First-principles data

We ran DFT-r2SCAN on orthorhombic Zr2Ni3Ga5 (Cmc2_1) and found that its mean Bader effective charge QB of Zr is 1.56 e, its mean Bader effective charge QB of Ni is -0.86 e and its mean Bader effective charge QB of Ga is -0.11 e.
We ran r2SCAN+rVV10 on CsAuAmSe3 (Cmcm) and found that its mean Bader effective charge QB of Cs is 0.80 e, its mean Bader effective charge QB of Au is -0.12 e, its mean Bader effective charge QB of Am is 1.64 e and its mean Bader effective charge QB of Se is -0.77 e.
We ran DFT-r2SCAN on triclinic KLi3SiS4 (P-1) and found that its mean Bader effective charge QB of K is 0.84 e, its mean Bader effective charge QB of Li is 0.89 e, its mean Bader effective charge QB of Si is 2.71 e and its mean Bader effective charge QB of S is -1.55 e.
When rhombohedral Y2GaSe (R-3m) is calculated with DFT-r2SCAN, the mean Bader effective charge QB of Y is 1.67 e, the mean Bader effective charge QB of Ga is -1.82 e and the mean Bader effective charge QB of Se is -1.51 e.
When orthorhombic Sc4Ni3Rh (Pmmm) is calculated with DFT-r2SCAN, the mean Bader effective charge QB of Sc is 1.51 e, the mean Bader effective charge QB of Ni is -1.43 e and the mean Bader effective charge QB of Rh is -1.74 e.
We ran r2SCAN+rVV10 on NaTlCa2Cl6 (R3) and found that its mean Bader effective charge QB of Na is 0.89 e, its mean Bader effective charge QB of Tl is 0.76 e, its mean Bader effective charge QB of Ca is 1.60 e and its mean Bader effective charge QB of Cl is -0.81 e.
We ran DFT-r2SCAN on orthorhombic NiRu4Ir (Amm2) and found that its mean Bader effective charge QB of Ni is 0.04 e, its mean Bader effective charge QB of Ru is 0.08 e and its mean Bader effective charge QB of Ir is -0.35 e.
When tetragonal ScTiCu4Ga2 (P4/mmm) is calculated with DFT-r2SCAN, the mean Bader effective charge QB of Sc is 1.49 e, the mean Bader effective charge QB of Ti is 1.36 e, the mean Bader effective charge QB of Cu is -0.61 e and the mean Bader effective charge QB of Ga is -0.20 e.
When rhombohedral C18H48Ge4Si (R3) is calculated with r2SCAN+rVV10, the mean Bader effective charge QB of Ge is 0.80 e, the mean Bader effective charge QB of Si is 2.35 e, the mean Bader effective charge QB of C is -0.33 e and the mean Bader effective charge QB of H is 0.01 e.
We ran DFT-r2SCAN on orthorhombic CrCoAs (Pnma) and found that its mean Bader effective charge QB of Cr is 0.91 e, its mean Bader effective charge QB of Co is -0.05 e and its mean Bader effective charge QB of As is -0.86 e.
We ran DFT-r2SCAN on monoclinic Fe2Pd5Pt5 (C2/m) and found that its mean Bader effective charge QB of Fe is 0.98 e, its mean Bader effective charge QB of Pd is -0.03 e and its mean Bader effective charge QB of Pt is -0.36 e.
When orthorhombic Y2NiZn5 (Cmcm) is calculated with DFT-r2SCAN, the mean Bader effective charge QB of Y is 1.66 e, the mean Bader effective charge QB of Ni is -1.08 e and the mean Bader effective charge QB of Zn is -0.45 e.
We ran r2SCAN+rVV10 on monoclinic Rb3Nd2PmS6 (C2/m) and found that its mean Bader effective charge QB of Rb is 0.80 e, its mean Bader effective charge QB of Nd is 1.96 e, its mean Bader effective charge QB of Pm is 1.96 e and its mean Bader effective charge QB of S is -1.38 e.
When orthorhombic Fe14CoZn (Cmmm) is calculated with DFT-r2SCAN, the mean Bader effective charge QB of Fe is 0.03 e, the mean Bader effective charge QB of Co is -0.27 e and the mean Bader effective charge QB of Zn is -0.11 e.
We ran r2SCAN+rVV10 on monoclinic C8H6N2O (P2_1/c) and found that its mean Bader effective charge QB of C is 0.24 e, its mean Bader effective charge QB of H is 0.16 e, its mean Bader effective charge QB of O is -1.24 e and its mean Bader effective charge QB of N is -0.80 e.
When monoclinic TlCuFeBr5 (C2/c) is calculated with r2SCAN+U+rVV10, the mean Bader effective charge QB of Tl is 0.72 e, the mean Bader effective charge QB of Cu is 0.81 e, the mean Bader effective charge QB of Fe is 1.24 e and the mean Bader effective charge QB of Br is -0.55 e.
When monoclinic ScSi4B18C (C2/m) is calculated with DFT-r2SCAN, the mean Bader effective charge QB of Sc is 1.77 e, the mean Bader effective charge QB of Si is 1.08 e, the mean Bader effective charge QB of B is -0.25 e and the mean Bader effective charge QB of C is -1.62 e.
When orthorhombic La5IrSb2 (Pnma) is calculated with r2SCAN+rVV10, the mean Bader effective charge QB of La is 1.18 e, the mean Bader effective charge QB of Ir is -2.35 e and the mean Bader effective charge QB of Sb is -1.78 e.
We ran r2SCAN+U on La2MnSnO6 (R-3) and found that its mean Bader effective charge QB of La is 2.14 e, its mean Bader effective charge QB of Mn is 1.54 e, its mean Bader effective charge QB of Sn is 2.52 e and its mean Bader effective charge QB of O is -1.39 e.
When tetragonal HfNbIr2 (P4/mmm) is calculated with DFT-r2SCAN, the mean Bader effective charge QB of Hf is 1.68 e, the mean Bader effective charge QB of Nb is 1.27 e and the mean Bader effective charge QB of Ir is -1.48 e.
We ran DFT-r2SCAN on monoclinic Tb2Pt9Ge3 (C2/c) and found that its mean Bader effective charge QB of Tb is 1.77 e, its mean Bader effective charge QB of Pt is -0.63 e and its mean Bader effective charge QB of Ge is 0.70 e.
When tetragonal Pd7Zn (I4/mmm) is calculated with DFT-r2SCAN, the mean Bader effective charge QB of Pd is -0.09 e and the mean Bader effective charge QB of Zn is 0.60 e.
We ran r2SCAN+rVV10 on rhombohedral AgTaCl6 (R-3) and found that its mean Bader effective charge QB of Ag is 0.69 e, its mean Bader effective charge QB of Ta is 2.59 e and its mean Bader effective charge QB of Cl is -0.55 e.
When Y5Ni2As (I4/mcm) is calculated with DFT-r2SCAN, the mean Bader effective charge QB of Y is 1.32 e, the mean Bader effective charge QB of Ni is -2.15 e and the mean Bader effective charge QB of As is -2.14 e.
We ran DFT-r2SCAN on cubic Ce6PuCoTl2 (Fm-3m) and found that its mean Bader effective charge QB of Ce is 0.84 e, its mean Bader effective charge QB of Pu is -0.90 e, its mean Bader effective charge QB of Co is -1.38 e and its mean Bader effective charge QB of Tl is -1.36 e.
When Au5Al (Cmmm) is calculated with DFT-r2SCAN, the mean Bader effective charge QB of Au is -0.35 e and the mean Bader effective charge QB of Al is 1.76 e.
When triclinic Sr2Ca13 (P-1) is calculated with DFT-r2SCAN, the mean Bader effective charge QB of Sr is 0.78 e and the mean Bader effective charge QB of Ca is -0.12 e.
We ran DFT-r2SCAN on tetragonal CoRu2Al3 (P4/mmm) and found that its mean Bader effective charge QB of Co is -1.64 e, its mean Bader effective charge QB of Ru is -2.20 e and its mean Bader effective charge QB of Al is 2.02 e.
We ran DFT-r2SCAN on NiAs-type VP (P63/mmc) and found that its mean Bader effective charge QB of V is 1.22 e and its mean Bader effective charge QB of P is -1.22 e.
When orthorhombic La2AlTe (Cmcm) is calculated with r2SCAN+rVV10, the mean Bader effective charge QB of La is 1.35 e, the mean Bader effective charge QB of Al is -1.26 e and the mean Bader effective charge QB of Te is -1.44 e.
When La6Ir2AuTe3 (C2/m) is calculated with r2SCAN+rVV10, the mean Bader effective charge QB of La is 1.53 e, the mean Bader effective charge QB of Ir is -1.96 e, the mean Bader effective charge QB of Au is -1.40 e and the mean Bader effective charge QB of Te is -1.28 e.
When tetragonal Ta5Ge3 (I4/mcm) is calculated with DFT-r2SCAN, the mean Bader effective charge QB of Ta is 0.72 e and the mean Bader effective charge QB of Ge is -1.19 e.